At the rev-vdW-DF2 level, an ordered monolayer of the thiol C8H18S (R-SH → RS* + ½ H2, R = octyl) on adsorbate-free β-phase Mo2N(001) (packing density 5.54 molecules/nm², 1 per supercell) (remark: this kind of calculation missed its lab check; r2SCAN+rVV10's magnetism here may be an artefact; such tilts were far too large) shows a chain tilt θt away from the perpendicular to the surface of 22 degrees.
According to r2SCAN+rVV10//rev-vdW-DF2, NbF5* + Si* → NbF4* + SiF* on NbSi2(10-12) (Si termination, precovered with 13.7 Si per nm²) (in-plane cell area 1.53 nm²) (remark: the same calculation in rev-vdW-DF2 missed its lab check on clean surfaces' barriers; a ligand has nearly left the adsorbed molecule; the surface itself rearranges; the layer has a lower arrangement that the search missed) has a transition-state energy relative to the separately adsorbed reactants of 0.81 eV.
At the B3LYP-D4/C-PCM level, the first reaction intermediate formed when H3PO4 breaks the Si-O bond of Si(OH)2F-OSiH3 (a model cluster for SiO2) in water (1 further explicit water, etchant at 1 mol/L, associative path; at this point: adduct) shows a Si-O bond distance (bond to the leaving group) of 1.646 Å.
At the r2SCAN+rVV10 level, orthorhombic antipolar HfO2 (space group No. 61, Pbca) containing strontium on 6.25% and niobium on 12.5% of its cation sites (fully relaxed, single Hf26Nb4Sr2O64 SQS) shows a V per cation of 33.24 Å3.
At the r2SCAN on PBEsol geometries level, randomly placed Ti atoms on Cu sites in Cu [Fm-3m] (2.9 per 100 lattice sites) shows an electronic density of states at the Fermi energy, N(EF) of 0.35 states/(eV atom).
According to PBEsol ΔSCF on r2SCAN+rVV10 geometries, an N atom (bonded to N and O) of intact adsorbed N2O on bare (10-10) face of AlN (coverage 1.08 × 10¹⁴ cm⁻²) (remark: not checked against measurements; less sure, as electrons probably drifted into a level that the hole pulls down) has a core-level N 1s binding-energy shift (relative to N bonded to N and O in gaseous N2O) of -6.83 eV.
According to r2SCAN, substitutional Be on the Ta site in amorphous Ru37Ta37N26 (averaged over sites) (remark: a learned potential made the glass) has a magnetic moment on Be of 0 μB and a d_min(Be–X), X = any neighbouring atom of 1.67 Å.
At the rev-vdW-DF2 level, the reaction Ru(EtCp)(dmpd)* → Ru(EtCp)* + dmpd* on Ru(10-15) precovered with 1.2 dmpd per nm² (1.69 nm² cell, dmpd: 2,4-dimethylpentadienyl) (remark: this method missed its lab check on clean surfaces' barriers) shows an activation energy from the adsorbed reactant of 0.15 eV and a transition-state energy referenced to the vapour-phase reactant of -2.02 eV.
At the r2SCAN+rVV10 level, the band of the umbrella of CH3 bonded to Si (2 modes per cell) at the reacting site after the step O-H* + SiMe3(NEt2) → O-SiMe2(NEt2)* + CH4 on amorphous SiO2 with 4.1 OH/nm² (in-plane cell area of 1.5 nm²) (remark: such values missed their lab check in r2SCAN+rVV10; one small patch, and a learned potential made the glass; the product may have lower forms) shows an intensity-weighted mean harmonic frequency of 1276 cm-1 and a harmonic wavenumber after deuteration (H → D) of 1013 cm-1.
According to RPBE, W diffusion along the coincidence interface of Mo(110) with Si-terminated 3C-SiC(111) (near-coincidence 6:5 cell, rotated through 19.5°, SiC layer under 2.3% and 0.2% in-plane strain) (remark: the same calculation in r2SCAN missed its lab check; an idealized interface; may depend on the cell's width) has an activation enthalpy of diffusion in the [-111] direction, including any defect formation enthalpy of 3.20 eV, an activation enthalpy of diffusion in the [1-12] direction, including any defect formation enthalpy of 3.21 eV, a minimum activation energy over directions, referenced to bulk diffusion of -1.01 eV and an Ea,gb(min) − Ea,bulk + ΔE_seg of -1.01 eV.
At the r2SCAN with HSE06 band edges level, nickel on the barium site (Ni(Ba)) in rhombohedral BTO [R3m, #160] (remark: this method missed its lab check) shows a highest stable charge q of 2 e and a lowest stable net charge of -1 e.
According to LAK with a full core hole on r2SCAN geometries, an O atom (neighbours Ga at 1.85 Å (which has 4 O), Zn at 1.99 Å (4 O), Zn at 2.00 Å (4 O), In at 2.44 Å (5 O); 1.94 Å from the defect) at an O vacancy (charge +2; the missing O was bonded to 1 In and 2 Zn; nearest metals Zn at 2.0 Å, In at 2.2 Å, Zn at 2.4 Å, Ga at 2.7 Å and Ga at 2.7 Å) in InGaZnO4 in the amorphous phase (remark: such values missed their lab check; a learned potential made the glass) has an oxygen K-edge absorption threshold shift ΔE relative to the same atom in the absence of the defect of -0.17 eV and an O K-edge NEXAFS centroid shift referenced to the same atom without the defect of 0.02 eV.
According to HISS, an O interstitial near where Al2SiO5 meets the (0001) face of GaN (4.6 Å into the amorphous Al2SiO5 from interface 2, the N face, (000-1), of GaN against Al2SiO5, bonded to 2 Al + 1 O at charge 0, bonded to 2 Al at charge -2, Fermi level at the VBM of GaN, against O2 molecules) (remark: one site in one model; not checked against measurements) has a defect formation energy in charge state 0 of 0.86 eV.
At the r2SCAN on HSE06 geometries level, a magnesium–silicon defect pair (Mg(Ga)–Si(Ga)) in β-gallium(III) oxide [C2/m, #12] (charge +1, spin 1/2, on the Ga site with 4 O at a mean 1.84 Å and the Ga site with 6 O at a mean 2.00 Å, about C1 symmetry, nucleus: Si with 4 O at 1.64 to 1.66 Å, part of the defect, 4.48 Å from the atom with the most spin) shows a spin density integrated over the atom's Voronoi cell of 0.000 electrons.
At the PBE0-D3(BJ)//ωB97X-D3(BJ) level, the gas-phase dissociation AsMe2(NiPr2) → AsMe(NiPr2) + CH3 (remark: not checked against measurements) shows a bond dissociation energy at 0 K of 2.55 eV.
According to rev-vdW-DF2, Si3H8_ad on the CoSi(100) facet terminated by both Co and Si and already bearing CO at a surface density of 3.4 nm⁻² (in-plane cell area 1.17 nm²) (remark: it may split as it lands) has a total net Bader charge summed over the adsorbate atoms of -0.09 e, a ΔΦ_ads of -0.19 eV and an ω_max of the adsorbate (harmonic) of 2159 cm-1.
According to r2SCAN, a Ga atom (bonded to 4 O at 1.84 to 1.89 Å) in gallium zinc oxide (amorphous, 1 Ga per 1 Zn) (undefected host, quenched structure no. 6) (remark: such values missed their lab check; a learned potential made the glass; the sign means little, as η is near 1) has a nuclear quadrupole coupling constant C_Q of ⁷¹Ga of 12.2 MHz and an EFG asymmetry parameter η of 0.99.
According to r2SCAN, bismuth on the beryllium site (Bi(Be)) in alpha-beryllium oxide has a number of unpaired spins in charge state -3 of 0.0, a number of unpaired spins in charge state -4 of 1, a number of unpaired spins in charge state -5 of 0.0, a Bi local moment for q = +2 (PAW sphere) of 0.11 μB, a Bi local moment for q = 0 (PAW sphere) of 0.50 μB and a Bi local moment for q = -2 (PAW sphere) of 0.47 μB.
At the ωB97X-D3(BJ) level, the transition state of the gas-phase ligand exchange Ti(N(CH3)2)2Cl2 + Si2H6 → TiH(N(CH3)2)Cl2 + CH3N(CH3)SiH2SiH3 (singlet path) shows a length of the forming Si–N bond of 2.16 Å and a MBO of the forming Si–N bond of 0.40.
At the rev-vdW-DF2//r2SCAN+rVV10 level, BCl3 adsorbed on Ge(111), with one H on each top Ge atom (coverage 0.80 per nm², intact) (remark: not checked against measurements) shows an adsorbate binding energy Eb (more negative = stronger binding) of -0.24 eV.
At the HSE06 level, Ga on Al's site next to N on O's site in theta-Al2O3 [C2/m] (in its lowest form at each charge) (remark: not checked against measurements) shows an E(+1/0) - E_VBM of 1.34 eV, a pressure coefficient of ε(+1/0) − EV of -8 meV/GPa and a pressure coefficient of the (+1/0) transition level relative to the conduction band, as depth below the CBM of 54 meV/GPa.
According to BEEF-vdW on rev-vdW-DF2 geometries, an ordered monolayer of the alcohol C4H10O (R-OH → RO* + ½ H2, R = butyl) on clean (100) facet of TiN (packing density 3.2 molecules/nm², 2 per supercell) (remark: not checked against measurements) has a ΔE_rxn per molecule (vs uncoated surface + gas, negative if favourable) of -1.34 eV and a surface work function prior to functionalisation of 3.14 eV.
At the HSE06 level, an arsenic–tin defect pair (As(Ga)–Sn(Ga)) in zinc blende gallium arsenide [F-43m, #216] (charge 0, spin 1/2, about Cs symmetry, nucleus: As with 2 Ga at 2.45 Å and 1 Sn at 2.57 Å, 3.24 Å from the atom with the most spin) shows a ⁷⁵As nuclear quadrupole coupling constant of 99.4 MHz, an EFG asymmetry parameter η of 0.49, a spin density integrated over the atom's Voronoi cell of 0.025 electrons, a site-projected net spin of s character (PAW sphere) of 0.004 electrons, a local p-channel spin population (PAW-sphere projection) of 0.004 electrons and a d contribution to the site's PAW-sphere spin magnetisation of 0.001 electrons.
At the optB88-vdW//rev-vdW-DF2 level, CH3CH2I(a) → C2H5(a) + I(a) on Ir(111) precovered with 1.9 hexafluoroacetylacetonato ligands/nm² (1.61 nm² cell, hfac: hexafluoroacetylacetonate) (remark: the same calculation in rev-vdW-DF2 missed its lab check on clean surfaces' barriers; any barrier to entering the layer is left out; further bonds break past the saddle) shows a transition-state energy referenced to the vapour-phase reactant of -0.98 eV.
At the PBEsol on HSE06 geometries level, an indium–lithium defect pair (In(Ga)–Li(Ga)) in α-gallium nitride (charge 0, spin 1, about C1 symmetry, nucleus: Ga with 4 N at 1.92 to 1.95 Å, 1.95 Å from the atom with the most spin) shows a nuclear quadrupole coupling constant (NQCC) of gallium-69 of 9.44 MHz and a spin density integrated over the atom's Voronoi cell of -0.001 electrons.
At the r2SCAN+rVV10 level, the (CH)_Se substitutional defect in an isolated GaSe monolayer shows a stable charge state at midgap Fermi level of -1 e.
According to r2SCAN on r2SCAN+rVV10 geometries, a surface Co atom (bonded to 9 Co, and to Ti of the adsorbate; 0.1 Å below the adsorbate-free surface's top heavy atom; one of 2 alike) beside the adsorbed product of the step TiCl3* → TiCl2* + Cl* (earlier: TiCl4 dissociates at its bond to Cl) on pristine Co(0001) (coverage 1.19 × 10¹⁴ cm⁻²) (remark: the product may have lower forms) has a ground-state q_Bader(Co) of -0.32 e, a final-state Bader charge of Co, including the core-hole charge of -0.37 e, a local spin magnetic moment on Co in the ground state of 1.48 μB and a local spin moment of Co in the presence of the core hole of 0.31 μB.
According to HSE06, an O atom (bonded to 2 Zr at 2.01 to 2.25 Å and 1 Hf at 2.08 Å; 2.4 Å from the defect's centre; 3.1 Å into the orthorhombic Hf0.5Zr0.5O2 from the interface) at an O vacancy (charge +2; 4.5 Å into the orthorhombic Hf0.5Zr0.5O2 from the interface) in a stack of orthorhombic Hf0.5Zr0.5O2(100) on amorphous SiO2 (remark: one small model of the interface; the alloy is an ordered stand-in; includes a wider rearrangement of the stack) has an oxygen partial atomic charge (IAO scheme, ground state) of -0.77 e.
At the optB88-vdW//rev-vdW-DF2 level, Rh(acac)(cod) adsorbed on Rh(111) precovered with 15.9 Zn per nm² (1.57 nm² cell, acac: acetylacetonate, cod: 1,5-cyclooctadiene) (remark: the same calculation in rev-vdW-DF2 missed its lab check on clean surfaces; it binds differently on the clean surface) shows a change in adsorption energy relative to the clean surface (positive = weaker binding) of 1.66 eV.
According to HSE06 on r2SCAN geometries, an In atom (bonded to 5 O at 2.02 to 2.26 Å) in indium zinc oxide (amorphous, 1 In per 2 Zn) (undefected host, quenched structure no. 5) (remark: such values missed their lab check, which had only other elements; a learned potential made the glass; the sign means little, as η is near 1) has a C_Q(¹¹⁵In) of 265 MHz.
At the HSE06 on r2SCAN geometries level, an O atom (bonded to 3 In at 2.03 to 2.12 Å) in indium zinc oxide (amorphous, 5 In per 1 Zn) (undefected host, quenched structure no. 7) (remark: such values missed their lab check; a learned potential made the glass) shows a ¹⁷O quadrupole coupling C_Q (eQV_zz/h) of 5.09 MHz.
At the PBEsol (partly with r2SCAN force constants) + T-matrix and Boltzmann transport level, hafnium on the gallium site (Hf(Ga)) in cubic gallium antimonide (defect charge +1, concentration 1e20 cm⁻³, carrier-phonon scattering not included) (remark: the same calculation in r2SCAN missed its lab check on dopants that give free carriers; the defect's scattering is probably a little low; the host's gap nearly or wholly closes in this functional) shows a 200 K lattice thermal conductivity of 15.6 W/m·K, a 400 K lattice thermal conductivity of 9.14 W/m·K and a 600 K lattice thermal conductivity of 6.45 W/m·K.